Simulation summary

Experimentally, ZnO (P63mc) has an ionisation energy of 7.82 eV (photoemission threshold). With DFT-HSE06, we obtain for a (110)-oriented surface of tetragonal ZnO [I4/m, tetragonal] (film thickness 11.6 Å) an ionization potential of 6.75 eV.

With rSCAN, we obtain for a (101)-oriented surface of tetragonal Ga₂Te₅ [I4/m, tetragonal] (film thickness 15.4 Å) an ionization potential of 5.44 eV.

With r2SCAN+SOC, we obtain for a (101)-oriented surface of tetragonal Sr₂SbBr [I4₁/amd, tetragonal] (film thickness 11.6 Å) an ionization potential of 3.02 eV.

Calculations on the (010) surface of BeZnS2 [Pmc21] (12.5 Å film) with mTASK yield an ionization potential of 6.21 eV.

Calculations on a (001)-oriented surface of monoclinic BiCaO₂Cl [P2₁/m, monoclinic] (film thickness 14.9 Å) with SCAN+rVV10 yield an ionization potential of 5.09 eV.

Calculations on a bromine dopant on an iodine site (site 2 of 2) in a sheet of Bi₂STeI₂ (substituted fraction x = 1/12) with vdW-DF-cx (remark: doubtful) yield an ionization potential of 6.23 eV.

Calculations on a (110)-oriented surface of orthorhombic Pt₃Ba₂ [Cmce, orthorhombic] (film thickness 4.9 Å) with r2SCAN+D3(BJ) yield an ionization potential of 3.11 eV.

With DFT-PBEsol, we obtain for a (101̄0)-oriented surface of trigonal Cs₃F₂Cl [P3̄m1, trigonal] (film thickness 3.8 Å) an ionization potential of 4.90 eV.